YOI [P4/nmm], on the lattice of LaOI
functional: HSE06@PBE
theoretical direct gap Eg,dir: 4.430 eV

W6C5 [C2/m, #12], uniaxial [100] strain of +1.5%, laterally clamped
functional: DFT-LDA
remark: doubtful
E_strain: 4.931 meV per atom

V2STe2 [P-6m2, #187], +1.8% shear deformation between [1-100] and [11-20]
functional: PET-OMat-S (machine-learned potential)
E_strain: 0.202 meV per atom
shearing stress (τ): 0.183 GPa

ZrSnTe4, nanosheet
functional: DFT (PBE)
work function Φ: 5.15 eV